At the HSE06 level, W2SiP (P4mm) shows a calculated band-gap energy of 0.00 eV.
According to sX-LDA, hcp In (started as Cmcm) (remark: doubtful: it includes the strain energy of another functional's geometry) has a relative energy vs. the I4/mmm polymorph of 8.03 meV per atom.
According to r2SCAN, AlZnPdRh (P4mm, tetragonal) has a phonon-induced electrical resistivity parallel to the basal plane at room temperature of 6.335 uOhm cm, a c-axis resistivity due to electron-phonon scattering at room temperature of 8.582 uOhm cm, an electron-phonon coupling constant λ of 0.183 and a mean free path of electrons at room temperature of 25.22 nm.
According to r2SCAN, AlNaCs$_2$BrF$_5$ (I4mm, tetragonal) has a calculated density of 3.971 g/cm^3, an average nearest-neighbor distance ⟨d$_{NN}$⟩ of 2.205 Å, an a of 6.632 Å, a c-axis lattice parameter of 9.331 Å, a mean nearest-neighbour distance of F of 1.802 Å and a mean nearest-neighbour distance of Br of 2.643 Å.
According to SevenNet-l3i5 (machine-learned potential), PbKCsF$_6$ (P312, trigonal) has a ΔH$_f$ of -2.47 eV per atom.
According to HSE06, LiNbO3-type ZnSnO3 (R3c) (+1% biaxial strain in the (11-20) plane) has a calculated direct band gap of 3.004 eV. In the lab, unstrained ZnSnO3 (R3c) shows a band gap of 3.4 eV.
According to PET-MAD-S 1.6 (machine-learned potential), ZnRuZr$_2$ (P4/mmm, tetragonal) has a ΔH$_f$ of -0.45 eV per atom.
At the PBEsol level, LiBeZrAu (F-43m) (remark: without LO-TO splitting) shows a highest-frequency Γ mode without LO–TO splitting of 398 cm⁻¹.
According to r2SCAN, Na2ScSbTe4 (P2/m, no. 10) has an ε(0) of 29.7.
At the r2SCAN level, C$_2$GeSi$_7$ (R3m, rhombohedral) shows a calculated density of 3.014 g/cm^3, an average nearest-neighbor distance ⟨d$_{NN}$⟩ of 2.091 Å, an a of 3.543 Å, a c-axis lattice parameter of 44.58 Å and a mean C-site bond distance (CN = 4) of 2.067 Å.
At the r2SCAN level, RuSbS (P2$_1$/c, monoclinic) (remark: without LO-TO splitting) shows a highest-frequency Γ mode without LO–TO splitting of 409 cm⁻¹.
At the HSE06 level, SnNiF$_6$ (R-3, rhombohedral) (-1% uniaxial strain along [0001]) shows a magnetic moment of 0.25 Bohr magnetons per atom.